* trigonal ordered AlTe0.5Se0.375S0.125 (P3m1, trigonal), -3.6% biaxial strain parallel to (0001): HSE06@PBE calculated E_gap 1.19 eV
* tetragonal CuAlF2Cl2 (P4mm, tetragonal): HSE06 calculated E_gap 2.38 eV
* triclinic ordered HfSn0.5Si0.5O4 (P-1, triclinic), +1% biaxial strain parallel to (010): HSE06@PBE calculated E_gap 4.75 eV
* matlockite-type SrFCl (P4/nmm, tetragonal): HSE06@PBE calculated E_gap 7.39 eV
* InGa2PSb2 (Imm2): r2SCAN (remark: doubtful: so small a gap may close between the k-points) calculated E_gap 0.07 eV
* monoclinic PtPd2NiSi4 (Pm, monoclinic), uniaxially strained by -1% along [100]: PBEsol calculated E_gap 0.00 eV
* orthorhombic Ag4CuPdIn2 (Pmm2, orthorhombic): r2SCAN calculated E_gap 0.00 eV
* tetragonal W2AuAl5 (P4/mmm, tetragonal), +0.5% biaxial strain parallel to (001): PBE calculated E_gap 0.00 eV
* orthorhombic Ga2AsCl (Pmn2_1, orthorhombic): HSE06@PBE calculated E_gap 1.47 eV
* O3-LiCoO2: optB88-vdW calculated E_gap 1.27 eV
* cubic K3Sb (Fm-3m, cubic), at 1.5 GPa: HSEsol (remark: doubtful: the step to a band edge, which was taken from another method's bands, may not hold here) calculated E_gap 1.88 eV; vs experiment: K3Sb (cubic, Fm-3m): band gap = 1.4 eV (p-type)
* hexagonal CdS (P6_3mc, hexagonal), at the lattice parameters of CdSe: r2SCAN calculated E_gap 1.33 eV; vs experiment: unstrained CdS (wurtzite, P63mc): band gap = 2.5 eV (bulk)